{"compound": "4H-SiC", "space_group": "P63mc", "system": "B on C's site next to O on C's site, 4H polytype, charge 0, spin 1/2, on the hexagonal site of C and the quasi-cubic site of C, about Cs symmetry, nucleus: B with 4 Si at 1.89 to 1.96 Å, part of the defect, 3.16 Å from the atom with the most spin", "method": "r2SCAN on HSE06 geometries", "remark": "in a test radical the isotropic part was over 25% off the all-electron value", "isotropic component of the boron-11 hyperfine interaction [MHz]": -1.24, "¹¹B anisotropic hyperfine constant b (A∥ = a + 2b) [MHz]": 0.71}
{"compound": "cubic boron nitride", "system": "N_i, charge 0, spin 1/2, about D2 symmetry, nucleus: B with 4 N at 1.54 to 1.58 Å, 2.5 Å from the atom with the most spin, mean of 4 alike", "method": "r2SCAN on HSE06 geometries", "remark": "in a test radical the isotropic part was over 25% off the all-electron value", "isotropic component of the boron-11 hyperfine interaction [MHz]": 0.37, "¹¹B anisotropic hyperfine constant b (A∥ = a + 2b) [MHz]": 0.91}
{"compound": "c-silicon", "system": "B_Si-C_i, charge 0, spin 1/2, about C2v symmetry, nucleus: B with 1 C at 1.47 Å and 2 Si at 2.04 Å, part of the defect, 1.47 Å from the atom with the most spin", "method": "PBEsol on HSE06 geometries", "isotropic component of the boron-11 hyperfine interaction [MHz]": -16.4, "¹¹B anisotropic hyperfine constant b (A∥ = a + 2b) [MHz]": -1.68, "¹¹B nuclear quadrupole coupling eQV_zz/h [MHz]": 4.42, "site spin magnetisation (Voronoi-cell integration) [electrons]": 0.016}
{"compound": "wurtzite AlN", "space_group": "P63mc", "system": "B on Al's site, charge +1, spin 1/2, about Cs symmetry, nucleus: B with 3 N at 1.53 Å, part of the defect, 2.7 Å from the atom with the most spin", "method": "PBEsol on HSE06 geometries", "isotropic component of the boron-11 hyperfine interaction [MHz]": 1.81, "¹¹B anisotropic hyperfine constant b (A∥ = a + 2b) [MHz]": 0.64, "¹¹B nuclear quadrupole coupling eQV_zz/h [MHz]": 3.42, "site spin magnetisation (Voronoi-cell integration) [electrons]": 0.003}
{"compound": "quartz (silica)", "space_group": "P3_221", "system": "B_Si-F_O, charge -1, spin 1/2, about C1 symmetry, nucleus: B with 3 O at 1.43 to 1.44 Å and 1 F at 1.48 Å, part of the defect, 3.45 Å from the atom with the most spin", "method": "PBEsol on HSE06 geometries", "remark": "this charge is never the stable one", "isotropic component of the boron-11 hyperfine interaction [MHz]": 5.72, "¹¹B anisotropic hyperfine constant b (A∥ = a + 2b) [MHz]": 1.50, "¹¹B nuclear quadrupole coupling eQV_zz/h [MHz]": 1.19, "site spin magnetisation (Voronoi-cell integration) [electrons]": 0.006}
{"compound": "β-silicon nitride", "space_group": "P6_3/m", "system": "B_Si, charge 0, spin 1/2, about Cs symmetry, nucleus: B with 4 N at 1.57 to 1.74 Å, part of the defect, 1.74 Å from the atom with the most spin", "method": "r2SCAN on HSE06 geometries", "remark": "in a test radical the isotropic part was over 25% off the all-electron value", "isotropic component of the boron-11 hyperfine interaction [MHz]": -14.6, "¹¹B anisotropic hyperfine constant b (A∥ = a + 2b) [MHz]": 1.33}
{"compound": "wurtzite gallium nitride", "space_group": "P6_3mc", "system": "B_Ga-B_Ga, charge +1, spin 1/2, about C1 symmetry, nucleus: B with 4 N at 1.60 to 1.66 Å, part of the defect, 1.6 Å from the atom with the most spin", "method": "r2SCAN on HSE06 geometries", "remark": "in a test radical the isotropic part was over 25% off the all-electron value", "isotropic component of the boron-11 hyperfine interaction [MHz]": -26.1, "¹¹B anisotropic hyperfine constant b (A∥ = a + 2b) [MHz]": 2.51}
{"compound": "monoclinic HfO2", "space_group": "P21/c", "system": "interstitial B, charge 0, spin 1/2, about C1 symmetry, nucleus: B with 2 O at 1.48 to 1.50 Å and 3 Hf at 2.36 to 2.74 Å, part of the defect and with the most spin", "method": "r2SCAN on HSE06 geometries", "remark": "this charge is never the stable one; in a test radical the isotropic part was over 25% off the all-electron value", "isotropic component of the boron-11 hyperfine interaction [MHz]": 135, "¹¹B anisotropic hyperfine constant b (A∥ = a + 2b) [MHz]": 27.8}